First-principles data

When an In atom (bonded to 6 O; 3.82 Å from the defect) at an O vacancy (charge +2; the missing O was bonded to 3 In and 1 Zn; nearest metals In at 2.0 Å, Zn at 2.4 Å, In at 2.5 Å, In at 2.6 Å and Zn at 3.2 Å) in amorphous In-Zn oxide (In:Zn = 2:1) is calculated with r²SCAN (remark: such values missed their lab check, which had only other elements; a learned potential made the glass), the ¹¹⁵In quadrupolar coupling constant C_Q is -182 MHz and the η$_{Q}$ is 0.72.
We ran ωB97M-V//r2SCAN+rVV10 on the ligand transfer F* + AlCl(CH3)2 → Cl* + AlF(CH3)2, which hands Cl to the added Zr atom (originally bonded to 6 F; already with 2 Cl in place of as many F) on β-ZrF$_{4}$(100) with one added ZrF$_{4}$ unit (periodic surface cell, 1.54 nm² in area) (remark: not checked against measurements) and found that its ΔE$_{ads}$ before reaction (negative if bound) is -1.72 eV, its ΔE$_{r}$ from isolated reactants to desorbed products is 0.20 eV, its E(adsorbed products) − E(separated reactants) is -0.89 eV, its product desorption energy is 1.09 eV and its ΔE$_{rxn}$ (separated reactants → separated products, lowest-energy surface configuration found) is 0.08 eV.